Computed values

[HSE06] Nb10MoW [C2/m] (remark: doubtful: it includes the strain energy of another functional's geometry): energy of mixing ΔE_mix (reference states: Nb5Mo and Nb5W, both in space group P-3m1) = -0.474 meV/atom